DFT results

[r2SCAN+rVV10] hydroxylated bixbyite In2O3(111) with 3.4 bridging OH/nm², reaction O-ZnCl* + H2O → O-Zn(OH)* + HCl (co-reactant's ligand exchange; following O-H* + ZnCl2 → O-ZnCl* + HCl; the grafted Zn is bonded to one O and one OH of the surface), surface supercell of 1.78 nm² (remark: this method missed its lab check on barriers; a lower path may exist; no saddle was found): activation barrier (from the adsorbed state) = 2.57 eV
[PBEsol ΔSCF on r2SCAN+rVV10 geometries] OH-terminated amorphous HfO2 (6.7 OH nm⁻²), I atom (bonded to Ti, and to Hf of the surface) of intact adsorbed TiI4, adsorbed at a surface density of 0.84 × 10¹⁴ per cm² (remark: its lab check passed, but had no case like this; one small patch, and a learned potential made the glass): core-level I 3d5/2 binding energy (from the vacuum level of the adsorbate-free surface, calibrated to one measured line) = 623.48 eV